Crystal & Space group & Case & Method & Result \\
\hline
RuRh2In3 & I4/mmm & ε_biax = +2.25% in the (001) plane & r2SCAN & average DOS within approximately ±0.4 eV of the Fermi level 0.336 states/eV per atom; total energy per atom referenced to zero strain 12.73 meV/atom; average in-plane normal stress (+ tensile, − compressive) 5.570 GPa \\
Ir2Rh4Al3Ge3 & Pmmm & - & TASK & average DOS within approximately ±0.4 eV of the Fermi level 0.306 states/eV per atom \\
MnRh2WO8 & Cmmm & - & revTPSS & average DOS within approximately ±0.4 eV of the Fermi level 0.411 states/eV per atom; spin polarization near EF 20.49 %; largest atomic spin magnetic moment 2.800 Bohr magnetons \\
YPdSb2 & P4/nmm & - & PBEsol+SOC & average DOS within approximately ±0.4 eV of the Fermi level 0.547 states/eV per atom \\
Zr8Zn4InGa3 & Immm & under biaxial strain of -4.5% in the (010) plane, other dimensions fixed & PBEsol & average DOS within approximately ±0.4 eV of the Fermi level 0.647 states/eV per atom; total energy per atom referenced to zero strain 63.12 meV/atom; average in-plane normal stress (+ tensile, − compressive) -13.36 GPa \\
Nb6Cr5Ni & Immm & on the lattice of Nb6Mo5Ni & vdW-DF-cx & average DOS within approximately ±0.4 eV of the Fermi level 1.108 states/eV per atom \\
Ba2CuNi3P8 & P-4m2 & -3.6% uniaxial strain along [110], other dimensions held & PBEsol & average DOS within approximately ±0.4 eV of the Fermi level 0.313 states/eV per atom; total energy per atom referenced to zero strain 12.37 meV/atom; uniaxial tensile stress (negative in compression) -6.409 GPa \\
Sn2In2Te5 & P-3m1 & P-3m1 order with 0% unlike pairs & rMS-RPBEl & average DOS within approximately ±0.4 eV of the Fermi level 0.376 states/eV per atom \\
AlMo & R-3m & - & r2SCAN+SOC & average DOS within approximately ±0.4 eV of the Fermi level 0.613 states/eV per atom; ΔE (vs. C2/m phase) 151.7 meV/atom \\
Ba3Sr3SnPb2Ge3 & C2 & - & HSE06 & average DOS within approximately ±0.4 eV of the Fermi level 0.309 states/eV per atom \\
Sc3Ti5N8 & R-3m & under uniaxial strain of -2% in the [1-100] direction & N12 & average DOS within approximately ±0.4 eV of the Fermi level 0.372 states/eV per atom \\
Cr5B3 & I4/mcm & ε_biax = +0.75% in the (001) plane & HISS & average DOS within approximately ±0.4 eV of the Fermi level 0.435 states/eV per atom; total energy per atom referenced to zero strain 2.105 meV/atom; average in-plane normal stress (+ tensile, − compressive) 5.200 GPa \\
Ta4MoRuC2N4 & Cm & +0.5% biaxial strain in the (001) plane & optPBE-vdW & average DOS within approximately ±0.4 eV of the Fermi level 0.448 states/eV per atom; total energy per atom referenced to zero strain 0.668 meV/atom; average in-plane normal stress (+ tensile, − compressive) 2.045 GPa \\
TaCo6Ti5 & Cmmm & under an applied pressure of 10 GPa & LDA & average DOS within approximately ±0.4 eV of the Fermi level 1.273 states/eV per atom; largest atomic spin magnetic moment 0.006 Bohr magnetons \\
V3S2Te4 & P3m1 & spin-polarized, FM & LDA & average DOS within approximately ±0.4 eV of the Fermi level 0.876 states/eV per atom; spin polarization near EF -6.93 %; largest atomic spin magnetic moment 0.552 Bohr magnetons \\
CrZrN2 & C2/m & spins 120° spiral & WC & average DOS within approximately ±0.4 eV of the Fermi level 0.475 states/eV per atom; largest atomic spin magnetic moment 1.797 Bohr magnetons; ΔE relative to the FM-initialised state 136.2 meV per Cr atom \\
SrCa3Ru2Ga2 & Cm & +2.25% shear strain between [010] and [100] & HSE06 & average DOS within approximately ±0.4 eV of the Fermi level 0.552 states/eV per atom; total energy per atom referenced to zero strain 0.723 meV/atom; shear component of the stress tensor 0.354 GPa \\
RhCo3Ni2Al6 & I4/mmm & - & HISS & average DOS within approximately ±0.4 eV of the Fermi level 0.188 states/eV per atom; spin polarization near EF 9.87 %; largest atomic spin magnetic moment 1.571 Bohr magnetons \\
Ag2ZnAsSeS3 & Cc & - & PBEsol & average DOS within approximately ±0.4 eV of the Fermi level 0.341 states/eV per atom; energy relative to the ordered P1 structure 2.882 meV/atom \\
Y3PS2 & C2/m & Immm order & optB88-vdW & average DOS within approximately ±0.4 eV of the Fermi level 0.375 states/eV per atom \\
AlB2-type VB2 & P6/mmm & on the lattice of MnB2 & vdW-DF-cx+SOC & average DOS within approximately ±0.4 eV of the Fermi level 0.357 states/eV per atom \\
PtGe4 & P3121 & - & BEEF-vdW & average DOS within approximately ±0.4 eV of the Fermi level 0.308 states/eV per atom \\
PtZr3Se6Te2 & P3m1 & under an applied pressure of 4.5 GPa & rev-vdW-DF2 & average DOS within approximately ±0.4 eV of the Fermi level 0.287 states/eV per atom \\
Y2ScZn6Al6 & Fmmm & under uniaxial strain of -1.2% in the [001] direction & PBEsol & average DOS within approximately ±0.4 eV of the Fermi level 0.282 states/eV per atom; total energy per atom referenced to zero strain 1.243 meV/atom; uniaxial tensile stress (negative in compression) -1.915 GPa \\